Calculated properties

Formula & Space group & Case & Method & Result & experiment \\
\hline
Tl$_{3}$BaInTe$_{3}$ & Fmm2 & - & r2SCAN+rVV10 & D$_{calc}$ 7.40 g/cm³; ΔE vs. competing phases 33 meV atom⁻¹; cohesive energy per atom 3.17 eV/atom & - \\
Tl$_{2}$Mn(PO$_{4}$)$_{2}$(OH)$_{2}$ & P2$_{1}$/c & - & r2SCAN+U & D$_{calc}$ 5.57 g/cm³; ΔE vs. competing phases 30 meV atom⁻¹ & - \\
K2CoH7 & P3m1 & - & PBE & D$_{calc}$ 1.85 g/cm³; ΔE vs. competing phases 34 meV atom⁻¹; cohesive energy per atom 2.41 eV/atom & - \\
Li5ON & P63/mmc & - & PBE & D$_{calc}$ 1.79 g/cm³; ΔE vs. competing phases 40 meV atom⁻¹; cohesive energy per atom 3.31 eV/atom & - \\
Bi$_{2}$Te$_{3}$ & P$\bar{3}$m1 & - & PBE & D$_{calc}$ 7.01 g/cm³; ΔE vs. competing phases 2 meV atom⁻¹; cohesive energy per atom 2.70 eV/atom & Bi2Te3 (R-3m): cohesive energy 2.34 eV per atom (heats of formation); Bi2Te3 (tetradymite structure, R-3m): density 7.86 g/cm³ (from X-ray cell) \\
CsInTe$_{3}$ & P2$_{1}$/c & - & r2SCAN+rVV10 & D$_{calc}$ 4.96 g/cm³; cohesive energy per atom 2.86 eV/atom & - \\
Ca$_{2}$PdPt$_{2}$Be & P4$_{3}$2$_{1}$2 & - & r2SCAN & D$_{calc}$ 9.35 g/cm³; ΔE vs. competing phases 41 meV atom⁻¹; cohesive energy per atom 4.73 eV/atom; N(E$_{F}$) 0.32 per eV per atom & - \\
K2O & P42/mnm & - & PBE & D$_{calc}$ 1.95 g/cm³; ΔE vs. competing phases 29 meV atom⁻¹; cohesive energy per atom 2.60 eV/atom & K2O (Fm-3m): density 2.33 g/cm³ (298 K), cohesive energy 2.729 eV per atom (experimental atomization energy per formula unit) \\
Mg6Co7 & R-3m & - & PBE & D$_{calc}$ 4.94 g/cm³; ΔE vs. competing phases 49 meV atom⁻¹; cohesive energy per atom 3.37 eV/atom; N(E$_{F}$) 0.99 per eV per atom & - \\
FeSeI & I212121 & - & r2SCAN & D$_{calc}$ 4.48 g/cm³; cohesive energy per atom 3.09 eV/atom & - \\
Tl$_{2}$Fe$_{2}$Mo$_{2}$O$_{13}$ & P312 & - & r2SCAN & D$_{calc}$ 5.40 g/cm³; ΔE vs. competing phases 45 meV atom⁻¹; cohesive energy per atom 4.73 eV/atom & - \\
MnCrSbO6 & P312 & - & r2SCAN & D$_{calc}$ 5.89 g/cm³; cohesive energy per atom 4.81 eV/atom & - \\
Cu$_{4}$TiSe$_{4}$ & P$\bar{4}$3m & - & PBE & D$_{calc}$ 5.65 g/cm³; cohesive energy per atom 3.80 eV/atom & - \\
LaCu$_{2}$O$_{4}$ & C2/c & - & r2SCAN & D$_{calc}$ 6.51 g/cm³; ΔE vs. competing phases -16 meV atom⁻¹ & - \\
InGa$_{2}$Al$_{2}$As$_{5}$ & C2 & - & r2SCAN+rVV10 & D$_{calc}$ 4.81 g/cm³; ΔE vs. competing phases 7 meV atom⁻¹; cohesive energy per atom 3.63 eV/atom & - \\
AgCrO4 & C2/c & - & r2SCAN+U & D$_{calc}$ 3.82 g/cm³; ΔE vs. competing phases 66 meV atom⁻¹ & - \\
Th$_{3}$NiPd$_{2}$ & Cmcm & - & r2SCAN & D$_{calc}$ 11.34 g/cm³; ΔE vs. competing phases 14 meV atom⁻¹; cohesive energy per atom 5.74 eV/atom; N(E$_{F}$) 0.80 per eV per atom & - \\
Ca$_{2}$Mn(AsO$_{4}$)$_{2}$·2H$_{2}$O & P2$_{1}$/c & - & r2SCAN+U+rVV10 & D$_{calc}$ 3.67 g/cm³; ΔE vs. competing phases -19 meV atom⁻¹ & density 3.67 g/cm³ (brandtite) \\
L21 Ni$_{2}$ZrIn & - & - & PBE & D$_{calc}$ 8.50 g/cm³; cohesive energy per atom 4.93 eV/atom; N(E$_{F}$) 0.86 per eV per atom & - \\
Li$_{3}$BiSe$_{3}$ & P6$_{3}$ & - & PBE & D$_{calc}$ 3.93 g/cm³; cohesive energy per atom 3.05 eV/atom & - \\
Sc2Zr5O13 & P1 & - & PBE & D$_{calc}$ 5.38 g/cm³; ΔE vs. competing phases 44 meV atom⁻¹; cohesive energy per atom 7.40 eV/atom & Sc2Zr5O13 (R-3): density 5420 kg/m³ \\
LaTaN$_{3}$ & Pbam & - & r2SCAN & D$_{calc}$ 8.78 g/cm³; cohesive energy per atom 6.61 eV/atom & - \\
FeGaO$_{3}$ & Pna2$_{1}$ & - & r2SCAN+U & D$_{calc}$ 5.99 g/cm³ & FeGaO3 (phase not stated): density 5.53 g/cm³ (Ga(2-x)Fe(x)O3 with x about 1, orthorhombic) \\
Ba$_{2}$SrCu$_{3}$O$_{6}$ & C2/m & - & r2SCAN & D$_{calc}$ 6.02 g/cm³; ΔE vs. competing phases 18 meV atom⁻¹; cohesive energy per atom 4.75 eV/atom & - \\
MoOs$_{3}$ & P6$_{3}$/mmc & - & r2SCAN & D$_{calc}$ 19.26 g/cm³; ΔE vs. competing phases -19 meV atom⁻¹; cohesive energy per atom 7.55 eV/atom; N(E$_{F}$) 0.77 per eV per atom & - \\
Ce$_{3}$AcTe$_{2}$F$_{8}$ & P$\bar{6}$m2 & - & r2SCAN+U & D$_{calc}$ 6.84 g/cm³; ΔE vs. competing phases -1 meV atom⁻¹ & - \\
V$_{2}$O$_{2}$N & C2/c & - & r2SCAN & D$_{calc}$ 5.01 g/cm³; ΔE vs. competing phases 72 meV atom⁻¹; cohesive energy per atom 6.04 eV/atom; N(E$_{F}$) 0.36 per eV per atom & - \\
RhSbO$_{4}$ & Cmmm & spin polarisation off & r2SCAN & D$_{calc}$ 7.18 g/cm³; cohesive energy per atom 4.50 eV/atom; N(E$_{F}$) 0.057 per eV per atom & - \\
ordered W$_{0.5}$Mo$_{0.5}$Cl$_{3}$ & F222 & - & r2SCAN+U+rVV10 & D$_{calc}$ 4.23 g/cm³; ΔE vs. competing phases 0 meV atom⁻¹ & - \\
SrAl2Te4 & I422 & - & r2SCAN+rVV10 & D$_{calc}$ 4.68 g/cm³; ΔE vs. competing phases 14 meV atom⁻¹; cohesive energy per atom 3.76 eV/atom & - \\
TiFeSi & Ima2 & - & PBE & D$_{calc}$ 5.63 g/cm³; ΔE vs. competing phases -19 meV atom⁻¹; cohesive energy per atom 5.66 eV/atom; N(E$_{F}$) 0.39 per eV per atom & density 5.57 g/cm³ (ordered Fe2P-type superstructure, orthorhombic, directly measured density) \\
MgWMoO$_{4}$ & Ima2 & - & r2SCAN+U & D$_{calc}$ 7.28 g/cm³; ΔE vs. competing phases 124 meV atom⁻¹ & - \\